r2SCAN gives Sn₂MnHf in No. 4 a ΔHf of -0.1 eV per atom.
r²SCAN+rVV10 gives InAg₂As in No. 25 a ΔHf of 0.0 eV per atom.
HSE06 predicts that α-chromic oxide has a ΔHf of -2.4 eV per atom. As measured, it has a formation enthalpy of -1140 kJ/mol, or -2.363 eV/atom.
r2SCAN predicts that Ga₃Cr₂Si in No. 99 has a ΔHf of -0.1 eV per atom.
r2SCAN predicts that Ni₃Si₂ in No. 63 has a ΔHf of -0.5 eV per atom. Measurements on Ni3Si2 (Cmc21) find a formation enthalpy of -232.3 kJ/mol (298 K).
r2SCAN predicts that Ca3Sb in Cmcm has a ΔHf of -0.8 eV per atom.
r²SCAN+rVV10 gives Pd2Ir2S5 in P1 a ΔHf of -0.4 eV per atom.
r2SCAN predicts that Al₃FeMn₅B₆ in No. 38 has a ΔHf of -0.4 eV per atom.